{"compound": "Ta3RhGe2C", "space_group": "Fd-3m, No. 227", "method": "r2SCAN meta-GGA", "surface energy weighted by Wulff facet area fractions [J m-2]": 1.99, "flatness of the equilibrium crystal habit": 1, "elongation of the Wulff shape": 1, "sphericity of the Wulff shape": 0.97, "formation energy ΔEf for a 5 nm crystallite [eV per atom]": -0.337}
{"compound": "Ti29N30", "space_group": "P3m1", "method": "r2SCAN meta-GGA", "surface energy weighted by Wulff facet area fractions [J m-2]": 0.78, "area fraction of the dominant facet family in the Wulff shape [%]": 80, "flatness of the equilibrium crystal habit": 7.58, "elongation of the Wulff shape": 1, "sphericity of the Wulff shape": 0.50, "formation energy ΔEf for a 5 nm crystallite [eV per atom]": -1.772}
{"compound": "NaLiLa7Co4Zn4B4", "space_group": "I4mm, No. 107", "method": "r²SCAN+rVV10", "surface energy weighted by Wulff facet area fractions [J m-2]": 0.65, "area fraction of the dominant facet family in the Wulff shape [%]": 65, "flatness of the equilibrium crystal habit": 3.88, "elongation of the Wulff shape": 1}
{"compound": "NaSr2YRu4Si4", "space_group": "P4/mmm, No. 123", "method": "r2SCAN meta-GGA", "surface energy weighted by Wulff facet area fractions [J m-2]": 0.63, "area fraction of the dominant facet family in the Wulff shape [%]": 70, "flatness of the equilibrium crystal habit": 4.7, "elongation of the Wulff shape": 1, "sphericity of the Wulff shape": 0.64, "formation energy ΔEf for a 5 nm crystallite [eV per atom]": -0.571}